Simulation summary

| compound | case | method | remark | result |
|---|---|---|---|---|
| interstitial C at the coincidence interface of tetragonal MoSi2(110) with TiN(001) | one solute atom per 1.06 nm², matched at 6:12 surface cells, rotated by 1.7°, TiN strained by 2.7% and -3.8% | r2SCAN meta-GGA | not checked against measurements; an idealized interface, with no sites tried inside the TiN | free-surface segregation energy from an interstitial site in bulk MoSi2 (negative if bound) (solute on the TiN fracture surface) -2.23 eV |
| interstitial C at the coincidence interface of tetragonal MoSi2(110) with Ti(0001) | one solute atom per 0.71 nm², matched at 4:9 surface cells, rotated by 0.1°, Ti strained by 2.8% and 2.5% | r2SCAN meta-GGA | not checked against measurements; an idealized interface, with no sites tried inside the Ti; the conductor would break within itself first | free-surface segregation energy from an interstitial site in bulk MoSi2 (negative if bound) (solute on the Ti fracture surface) -5.33 eV |